When the (110) surface of Cs2TlMnCl6 (Fm-3m) (14.9 Å film) is calculated with HSE12s (remark: doubtful: this k-mesh is coarse for a metal), the vacuum work function is 6.25 eV.
We ran HSE03 on the (110) surface of HfZr2NbN4 (P4/mmm) (9.0 Å film) and found that its vacuum work function is 2.23 eV.
When a (110)-oriented surface of cubic intermetallic CoNiCuAl (F$\bar{4}$3m) (4.0 Å film) is calculated with r²SCAN (remark: doubtful), the vacuum work function is 4.61 eV.
When the (010) surface of IrRh2In3 (Cmmm) (13.1 Å film) is calculated with GGA-PBEsol, the vacuum work function is 4.73 eV.
We ran N12-SX on a (110)-oriented film of intermetallic RhPdZnGa (about 8 Å thick, with Sn for the outermost Ga) (remark: doubtful) and found that its vacuum work function is 4.51 eV.
We ran r²SCAN on a (100)-oriented surface of tetragonal intermetallic CuGaAl (P4/nmm) (16.3 Å film) and found that its vacuum work function is 4.58 eV.
When the (10-10) surface of Hf3RhPd2Al3 (P-62m) (18.6 Å film) is calculated with mBEEF, the vacuum work function is 3.98 eV.
We ran GGA-PBEsol on a (100)-oriented surface of orthorhombic Bi$_2$Se$_2$Te (Immm) (6.4 Å film) and found that its vacuum work function is 5.12 eV.
When a (0001) film of Ti2VMo2 (about 14 Å thick (on the ordered crystal's own axes), with Sc for the outermost Ti) is calculated with HSE06, the vacuum work function is 2.81 eV.
When a (110)-oriented surface of tetragonal intermetallic BaCa$_4$Zn (P4/mmm) (8.1 Å film) is calculated with r²SCAN, the vacuum work function is 2.66 eV.
When a (10$\bar{1}$0)-oriented surface of rhombohedral intermetallic BaPdAg$_2$In$_4$ (R$\bar{3}$m) (4.0 Å film) is calculated with GGA-PBEsol, the vacuum work function is 3.81 eV.
When a (010) film of Sc2ZrNiAu2Al3 (about 12 Å thick ({10-10} on the underlying hexagonal axes), with Hg for the outermost Au) is calculated with HSE06, the vacuum work function is 3.78 eV.
We ran GGA-PBEsol on the (10-10) surface of AgCuNiSn (R-3m) (5.0 Å film) and found that its vacuum work function is 4.48 eV.
We ran HISS on a (110)-oriented film of intermetallic BaSrIn (about 14 Å thick, with Ca for the outermost Ba) and found that its vacuum work function is 2.82 eV.
We ran r2SCAN+SOC on a (101)-oriented surface of tetragonal intermetallic Sc$_5$Ru$_4$In (P4/mmm) (9.4 Å film) and found that its vacuum work function is 3.60 eV.
We ran HSE06 on the (100) surface of CaLa4N4 (I4/m) (8.2 Å film) and found that its vacuum work function is 1.91 eV.
We ran GGA-PBEsol on the (11-20) surface of Ba2Pd6AlSb (R-3m) (13.7 Å film) (remark: doubtful: the cells may differ in a second way, such as a distortion that only some of them made, so their differences needn't come from the stated change) and found that its vacuum work function is 4.04 eV.
We ran LDA on a (111)-oriented film of intermetallic TiAl$_3$ (about 11 Å thick) and found that its vacuum work function is 4.61 eV.
When a (110)-oriented surface of tetragonal intermetallic Ti$_3$AuAl$_2$ (P4/mmm) (4.0 Å film) is calculated with r²SCAN, the vacuum work function is 4.09 eV.
We ran r²SCAN on a (110)-oriented surface of tetragonal intermetallic Nb$_3$In (P4/mmm) (9.6 Å film) and found that its vacuum work function is 4.67 eV.
We ran LDA on a (110)-oriented surface of monoclinic intermetallic Zr$_2$CoGa (P2$_1$/m) (9.1 Å film) and found that its vacuum work function is 4.72 eV.
When a (110)-oriented surface of tetragonal intermetallic Sc$_2$RhPd (P4/mmm) (9.0 Å film) is calculated with GGA-PBEsol, the vacuum work function is 3.89 eV.
We ran r²SCAN on a (100)-oriented surface of tetragonal intermetallic BaAg$_3$Sn (I4mm) (5.0 Å film) and found that its vacuum work function is 3.26 eV.
When a (110)-oriented surface of tetragonal intermetallic Sc$_3$TiIr$_4$ (P4/mmm) (8.7 Å film) is calculated with HISS, the vacuum work function is 4.33 eV.